Simulation summary

the Pt3InSn(0001) surface (R-3m, no. 166) was studied in RPBE (remark: on (0001), next to Pt), where its barrier to splitting gaseous H2 in RPBE equals 0.97 eV, its transition-state energy for splitting H2 in RPBE equals 0.97 eV and its energy of H2's fragments side by side in RPBE equals 0.60 eV.